Simulation summary

tetragonal Na3SbS4 (P-421c) by PBE+D3 (remark: the highest polar mode's) => long-wavelength transverse optical (TO) phonon frequency 381 1/cm
cubic perovskite RbCoF3 by PBEsol (remark: the highest polar mode's) => long-wavelength transverse optical (TO) phonon frequency 371 1/cm